DFT results

Be at the B position neighboring O at the N position in h-boron nitride (P63/mmc, hexagonal) (at the measured lattice, charge 0, atom: B with 2 N at 1.42 to 1.43 Å and 1 O at 1.44 Å, 1.4 Å from the defect) was studied in HSE06 ΔSCF on r2SCAN geometries (remark: such values missed their lab check, which had only other elements), where its core-level B 1s binding-energy shift (relative to the perfect crystal) equals 1.40 eV.